DFT results

[DFT-LDA] tetragonal MnCu (P4/mmm), on the lattice of MnPd: D(E) averaged from about 0.4 eV below to about 0.4 eV above EF = 0.786 states/eV per atom, maximum local spin moment = 3.347 μ_B
[HSE06 hybrid DFT] V4SiS8 (F-43m), on the lattice of V4SiSe8: maximum local spin moment = 1.154 μ_B